Simulation summary

| Formula | Case | Theory | Lowest Wiberg bond order from Pb to the ligand's ring N | Highest Wiberg bond order from Pb to the ligand's ring N | Smallest Wiberg bond order among the Pb–OH2 bonds | Pb–H₂O Wiberg bond order (highest value) |
|---|---|---|---|---|---|---|
| aqueous [Pb(C2H3N3)2(H2O)3]²⁺ | roughly square pyramidal, singlet, ligand bound by 2 ring N, protonated at ring N ×2; ligand, in any protonation state: 1,2,4-triazole | ωB97M-V/SMD//B3LYP-D4 with no outer waters | 0.30 | 0.35 | 0.16 | 0.23 |